Calculated properties

Co3Ni5B4 (space group Amm2), -3% biaxial strain in the (001) plane, other dimensions held by PBE → D(E) averaged from about 0.4 eV below to about 0.4 eV above EF 0.848 states/eV per atom, spin polarization P close to the Fermi level -18.62 %, highest spin moment of any atom 0.670 μ_B, E_strain 32.44 meV atom⁻¹, average in-plane normal stress (+ tensile, − compressive) -20.82 GPa
Sb2Sr2MgFe2O8 (space group #139) by PBE+D3(BJ) (remark: doubtful: the average over energy may be far from the value at the Fermi level itself, and can even change the other way) → D(E) averaged from about 0.4 eV below to about 0.4 eV above EF 0.292 states/eV per atom, spin polarization P close to the Fermi level -49.44 %
In2Al4N5P (space group P3m1) by optB88-vdW → D(E) averaged from about 0.4 eV below to about 0.4 eV above EF 0.122 states/eV per atom
ZrTaSe2Te2 (space group #8) by PBE+D3(BJ) → D(E) averaged from about 0.4 eV below to about 0.4 eV above EF 0.511 states/eV per atom
TaMo3 (space group P4/mmm) by PBE → D(E) averaged from about 0.4 eV below to about 0.4 eV above EF 0.524 states/eV per atom, ΔE vs. Fm-3m order -10.78 meV atom⁻¹
B2 MnZn (space group #221), -0.8% biaxial strain parallel to (001) by PBE → D(E) averaged from about 0.4 eV below to about 0.4 eV above EF 0.608 states/eV per atom, highest phonon frequency at q = 0 for the cell used in the calculation 240.1 cm-1, highest spin moment of any atom 3.319 μ_B, E_strain -0.053 meV atom⁻¹, average in-plane normal stress (+ tensile, − compressive) 0.028 GPa [observed: unstrained Mn0.50Zn0.50 (alloy, β1, CsCl type, Pm-3m): ordered moment = 3.4 μB (for Mn, canted, total Mn moment, neutron diffraction)]
FeNbTe4 (space group Pm), -1.5% biaxial strain in the (001) plane by rev-vdW-DF2 → D(E) averaged from about 0.4 eV below to about 0.4 eV above EF 0.668 states/eV per atom, average in-plane normal stress (+ tensile, − compressive) -1.766 GPa
Hf2Si6C7Ge (space group #156) by optB88-vdW → D(E) averaged from about 0.4 eV below to about 0.4 eV above EF 0.101 states/eV per atom
Nb3CN2 (space group C2/m) by PBE → D(E) averaged from about 0.4 eV below to about 0.4 eV above EF 0.389 states/eV per atom, GH 155.3 GPa, Young's modulus E in the Hill approximation 396.8 GPa, VRH Poisson's ratio 0.277, vL (polycrystal) 7.927 km s⁻¹, polycrystalline transverse sound velocity 4.400 km s⁻¹
ZrTaW2Si8 (space group C222) by PBE+SOC → D(E) averaged from about 0.4 eV below to about 0.4 eV above EF 0.338 states/eV per atom
YInSnMoS8 (space group #119) by LDA (remark: doubtful) → D(E) averaged from about 0.4 eV below to about 0.4 eV above EF 0.208 states/eV per atom
TaNb7C4N4 (space group C2), +2.4% biaxial strain in the (001) plane by r²SCAN → D(E) averaged from about 0.4 eV below to about 0.4 eV above EF 0.532 states/eV per atom, E_strain 20.03 meV atom⁻¹, average in-plane normal stress (+ tensile, − compressive) 11.60 GPa
Ti5VO10 (space group #38), +3% (001) biaxial strain, out-of-plane dimension fixed by PBEsol → D(E) averaged from about 0.4 eV below to about 0.4 eV above EF 0.652 states/eV per atom, spin polarization P close to the Fermi level 65.55 %, highest spin moment of any atom 1.645 μ_B, average in-plane normal stress (+ tensile, − compressive) 10.84 GPa
TiTaNb2Co8 (space group #160) by r²SCAN → D(E) averaged from about 0.4 eV below to about 0.4 eV above EF 1.348 states/eV per atom
W2Mo2Ge3Si5 (space group #6) by LDA → D(E) averaged from about 0.4 eV below to about 0.4 eV above EF 0.178 states/eV per atom
W3P (space group #121) by r²SCAN → D(E) averaged from about 0.4 eV below to about 0.4 eV above EF 0.571 states/eV per atom